Calculated properties

According to harmonic transition-state theory on r²SCAN+rVV10//rev-vdW-DF2, the dissociation of adsorbed CH2CH2I into adsorbed C2H4 and I on Co(0001) (remark: the same calculation in rev-vdW-DF2 missed its lab check on barriers; no saddle, as the path falls straight to the products; a reactant or product has no intact minimum) has a log₁₀(k_−1/s⁻¹), reverse step, per site with θ = 1 for each reacting adsorbate, T = 300 °C of -4.8. At the ωB97M-V//ωB97X-D3(BJ) level, gas-phase cleavage of the parent ion SnH2(OH)2⁺ into the fragment ion SnH(OH)2⁺ and atomic H (remark: not checked against measurements) shows a fragmentation energy at 0 K of 0.58 eV. At the RPBE on rescaled rev-vdW-DF2 geometries level, W-doped Pd(111) (one substitutional W in the topmost layer) (remark: the same calculation in rev-vdW-DF2 missed its lab check on pure metals) shows a W-for-Pd substitution energy vs. solid tungsten and palladium of -0.38 eV and an energy of segregation from the corresponding site 4.5 Å deep to this site (negative if favorable) of 0.91 eV. According to r²SCAN, an O atom (bonded to 1 In and 2 Ga; to 2 In and 2 Ga without the defect; 2.70 Å from the defect) at interstitial H (charge -1; as H on metal; nearest metals In at 1.9 Å, In at 2.1 Å, Ga at 3.1 Å, Ga at 3.1 Å and Zn at 3.4 Å) in a-InGaZnO4 at a low density of 5.24 g/cm³ (remark: such values missed their lab check; a learned potential made the glass; usually not the lowest form at this charge; the sign means little, as η is near 1) has a ¹⁷O quadrupole coupling C_Q (eQV_zz/h) of 3.73 MHz and an EFG asymmetry parameter η of 0.95. According to harmonic transition-state theory on optB88-vdW//rev-vdW-DF2, C2H4(ads) → CH2CH(ads) + H(ads) on Ru(0001) at a CH precoverage of 9.8 nm⁻² (1.02 nm² cell) (remark: the same calculation in rev-vdW-DF2 missed its lab check on clean surfaces' barriers; any barrier to entering the layer is left out) has a common logarithm of the reaction probability per surface collision from the gas phase at 300 °C, layer blocking not included of -0.4. According to GGA-PBEsol, the band of the up-and-down vibration of H bonded to three W (mixed with the in-plane vibration of H bonded to three W; one mode per cell) at the reacting site before the step Cl* + H* → HCl (earlier: HCl dissociates at a bond to H) on clean W(110) surface (1.1 nm² cell) (remark: not checked against measurements) has an IR intensity per cell with the field normal to the surface of 0.0 km/mol. At the LDA level, Mg-doped tetragonal (P42/nmc) Hf0.5Zr0.5O2 with Mg on 6.25% of cation sites and compensating vacancies on 3.12% of O sites (clamped to the polar phase's (001) plane at 0% biaxial strain, in its own lowest orientation, one quasi-random Hf15Zr15Mg2O62 cell) (remark: the same calculation in r2SCAN+rVV10 missed its lab check; the tetragonal cell is distorted, and is tetragonal only on average) shows a mean strain-clamped static permittivity, electronic plus ionic of 32.0, a static κ normal to the film at fixed strain, in-plane fourfold axis of 37.1, a smallest principal static relative permittivity, strain-clamped of 21.3, an intermediate principal low-frequency dielectric constant at constant strain, ionic plus electronic of 36.7 and a largest eigenvalue of the static dielectric tensor at fixed strain of 38.0. At the r²SCAN+rVV10//rev-vdW-DF2 level, CH3O_ads → HCHO_ads + H_ads on aluminum-terminated Al3Ta(110) (remark: the same calculation in rev-vdW-DF2 missed its lab check) shows a forward activation barrier from the adsorbed reactant of 1.95 eV. At the optB88-vdW//rev-vdW-DF2 level, dissociation of adsorbed cyclo[C(CH2)CHCHCHCH] into cyclo[C(CH2)CCHCHCH]* and H* on Al/Sc-terminated Al3Sc(111) (remark: not checked against measurements) shows a ΔrE for separately adsorbed species of 0.07 eV. At the r²SCAN level, hexagonal Zr5Sb3S (P63/mcm, #193) (r2SCAN structure) shows a ρλ along the a axis at constant λ of 32.4 ×10⁻¹⁶ Ω m², a ρλ along the c axis at constant λ of 15.5 ×10⁻¹⁶ Ω m² and a resistivity scaling figure of merit ρλ (constant-λ approximation, from orientation-averaged σ) of 23.8 ×10⁻¹⁶ Ω m². At the optB88-vdW//rev-vdW-DF2 level, the dissociation of adsorbed SiH4 into adsorbed SiH3 and H on Mo(321) (remark: the same calculation in rev-vdW-DF2 missed its lab check; the path may rise further; it probably has a faster way to split; only an estimate, as no saddle converged; a reactant or product has no intact minimum) shows a saddle-point energy with respect to the gaseous reactant of -1.98 eV. According to r²SCAN on HSE06 geometries, substitutional lanthanum on the zirconium site (LaZr) in monoclinic ZrO2 (charge +1, spin 1, about C1 symmetry, nucleus: Zr with 7 O at 2.03 to 2.33 Å, 3.96 Å from the atom with the most spin) (remark: a lower, rearranged state exists; the isotropic part is numerically unsure by about 3 MHz; the isotropic part lacks core polarization; in a test radical the isotropic part was over 25% off the all-electron value) has a ⁹¹Zr isotropic hyperfine coupling constant of -3.15 MHz. According to ωB97M-V//ωB97X-D3(BJ), gaseous CrBr3 (name: chromium tribromide) has a Cr 3d weight in the excess-electron MO of the relaxed anion of 54 %, a Br 4p weight in the excess-electron MO of the relaxed anion of 42 % and a r.m.s. radius of the attached electron's orbital in the geometry-optimised anion of 1.8 angstrom. According to scalar-relativistic ωB97M-V, a neutral Mo atom interacting with a neutral Bi atom in vacuum (lowest electronic state found, relative to the separate atoms) (remark: not checked against measurements; lacks spin-orbit coupling, which matters here) has an interatomic potential at 2 Å of 3.440 eV, an interatomic potential at 2.2 Å of 0.118 eV and an interatomic potential at 2.4 Å of -1.170 eV. At the RPBE at r²SCAN's lattice level, a hydrogen interstitial defect neighboring substitutional carbon on the aluminum site (H(i)–C(Al)) in sapphire (Al2O3) (charge +2, C1 symmetry, local vibrational mode: the 3rd highest of 6) (remark: its lab check passed, but had no case like this; may depend on the cell's size and k-points) shows a harmonic vibrational wavenumber of 1456 cm^-1. At the rev-vdW-DF2//r²SCAN+rVV10 level, Sn(NMe2)4 adsorbed on Si(100)-(2×1), with one Cl on each dimer atom (coverage 0.85 per nm², intact) (remark: not checked against measurements; the gap nearly closes, so it's sensitive to the cell and method; at best metastable, as a reacted form is lower in r2SCAN+rVV10) shows an energy of adsorption, negative when adsorption is favorable of -0.54 eV.